Compound	Symmetry	Functional	Result
CaBiRhO6	P-31c	r2SCAN	ΔHf -1.4 eV atom⁻¹
Cu3(PO4)F3	R3	r2SCAN+U	cell volume per atom 14 Å3/atom
TiBe2	Fd-3m	r2SCAN	magnetization 0.44 T; DOS spin polarization at EF 43 %
Tb2SrS4	Pnma	r2SCAN	stiffness matrix element C44 41.4 GPa; stiffness matrix element C55 25.5 GPa; stiffness matrix element C66 31.3 GPa
PtNbSe4	Cm	r2SCAN+rVV10	average interband ε₂ between 800 and 2500 nm 15
BiLa3O4Cl4	Amm2	r2SCAN	6p-projected electron count per Bi site in the occupied bands 1.3; mean energy of the filled bismuth 6p states measured from the valence band edge -2.89 eV; 2p-projected electron count per O site in the occupied bands 4.8; mean energy of the filled oxygen 2p states measured from the valence band edge -1.47 eV; 3p-projected electron count per Cl site in the occupied bands 5.5; mean energy of the filled chlorine 3p states measured from the valence band edge -1.80 eV
ZnAu2RhSc4	R-3m	r2SCAN	ΔHf -0.8 eV atom⁻¹
La2TiVS6	P21/c	r2SCAN	zz component of the La electric-field-gradient tensor in its principal axis system -6.51 ×10²¹ V/m²; EFG asymmetry (La) 0.44; La quadrupolar coupling constant CQ (absolute value) 32.4 MHz; maximum lanthanum nuclear quadrupole resonance (NQR) frequency 6.80 MHz; zz component of the Ti electric-field-gradient tensor in its principal axis system 2.05 ×10²¹ V/m²; EFG asymmetry (Ti) 0.85
AcNiGa2	Cmmm	r2SCAN	imaginary part of the interband dielectric function at 3 eV 13; imaginary part of the interband dielectric function at 5 eV 7.8
Zn3Hf2	Cmcm	r2SCAN	mean atoms-in-molecules (AIM) charge on Hf 1.19 e; mean atoms-in-molecules (AIM) charge on Zn -0.79 e
La2Y3	Pnma	r2SCAN	total magnetic moment per atom 0.0 Bohr magnetons per atom
U2ScK3O9	P-3m1	r2SCAN shifted to the HSE06 gap + SOC	direct absorption onset at α = 1 μm⁻¹ 3.49 eV; calculated absorption edge offset above Eg 0.13 eV; direct absorption onset at α = 10 μm⁻¹ 4.34 eV; direct absorption coefficient at 589 nm 0.00 per μm; ideal PCE at 0.5 μm absorber thickness (direct transitions only) 1.2 %
Ca2Pt3CuSi4	P-4m2	r2SCAN	absorption cross section per unit volume of a small sphere in water from 400 to 700 nm 30 μm²/μm³; absorption cross section per unit volume of a small sphere in water from 700 to 1350 nm 4.6 μm²/μm³
Ag2Au3Sb	Cmmm	r2SCAN	Ag–Au nearest-neighbor distance 2.89 Å; Au–Sb nearest-neighbor distance 2.94 Å
ordered Ba0.5Sr0.5S	P6_3/mmc	r2SCAN+rVV10	Sr–S nearest-neighbor distance 3.02 Å; Ba–S nearest-neighbor distance 3.17 Å
C20H10La2O18	P-1	r2SCAN+rVV10	E_above_hull 135 meV per atom; crystal binding energy relative to isolated atoms 5.79 eV atom⁻¹; volumetric mass density 2.52 g/cm³
BiBaF6	R-3m	HSE06	largest absolute integrated magnetization in any Bi atomic sphere 0.15 μ_B; largest absolute integrated magnetization in any F atomic sphere 0.12 μ_B
PtPdHfMg	F-43m	r2SCAN	imaginary part of the interband dielectric function at 3 eV 7.2; imaginary part of the interband dielectric function at 5 eV 8.7
C15H15NO8	P-1	r2SCAN+rVV10	cell volume per atom 9 Å3/atom
OsMnRbO6	P312	r2SCAN	4p-projected electron count per Rb site in the occupied bands 6.0; mean energy of the filled rubidium 4p states measured from the valence band edge -9.28 eV; 3d-projected electron count per Mn site in the occupied bands 4.8; mean energy of the filled manganese 3d states measured from the valence band edge -3.88 eV; 5d-projected electron count per Os site in the occupied bands 4.8; mean energy of the filled osmium 5d states measured from the valence band edge -5.98 eV
Ca2CrWO6	P-1	HSE06	calculated minimum vertical gap between the valence and conduction bands 0.99 eV
Y2AgIn8	P4/mmm	r2SCAN	Ag–In nearest-neighbor distance 2.84 Å; NN In–In separation 3.13 Å; Y–In nearest-neighbor distance 3.25 Å
Mg7Pr4Ge6	C2/m	r2SCAN	stiffness matrix element C46 -4.0 GPa
Ra2SrRuO6	Fm-3m	r2SCAN	zz component of the Ru electric-field-gradient tensor in its principal axis system -6.50 ×10²¹ V/m²; EFG asymmetry (Ru) 0.00; Ru quadrupolar coupling constant CQ (absolute value) 72.4 MHz; maximum ruthenium nuclear quadrupole resonance (NQR) frequency 21.7 MHz; zz component of the O electric-field-gradient tensor in its principal axis system 3.42 ×10²¹ V/m²; EFG asymmetry (O) 0.58
Fe5Co3	R-3m	r2SCAN	bare intraband plasma frequency ħω_p 6.19 eV; minimum unscreened ħω_p over polarizations 6.12 eV; lowest plasmon frequency 6.97 eV; Q_LSP (−ε′/ε″) at 633 nm 0.03; solar absorptance at zero transmittance 38 %; luminous transmittance of a 10 nm thick film 22 %
TaScRa2O6	Fm-3m	r2SCAN	calculated lowest direct bandgap including spin-orbit interaction 3.52 eV
LaSnO	P4/nmm	r2SCAN	worst-axis ρ0λ 131 ×10⁻¹⁶ Ω m²
OsKCl6	C2/c	r2SCAN+rVV10	valence-band separation Ev1 − Ev2 within the VBM spin channel 0.00 eV
GdSrLiTe3	Cmcm	r2SCAN+rVV10	effective electron mass in the a direction 0.33 m0; electron effective mass along the b axis 0.61 m0; electron effective mass along [001] 0.92 m0
KHBr	C2/m	r2SCAN+rVV10	m* of holes at 6° from the normal to (001) 1.1 m0; effective mass of holes in the b direction 4.7 m0; valence-band hole effective mass at an angle of 6° to a 5.9 m0
Sn2ZnNiLa	P4/nmm	r2SCAN	avg. Bader vol. (La) 23.3 Å³; avg. Bader vol. (Ni) 16.7 Å³; avg. Bader vol. (Zn) 18.3 Å³; avg. Bader vol. (Sn) 24.8 Å³
PdRhSrGe2	I-4m2	r2SCAN	zz component of the Sr electric-field-gradient tensor in its principal axis system -2.91 ×10²¹ V/m²; EFG asymmetry (Sr) 0.00; Sr quadrupolar coupling constant CQ (absolute value) 21.4 MHz; maximum strontium nuclear quadrupole resonance (NQR) frequency 3.57 MHz; zz component of the Rh electric-field-gradient tensor in its principal axis system -3.87 ×10²¹ V/m²; EFG asymmetry (Rh) 0.00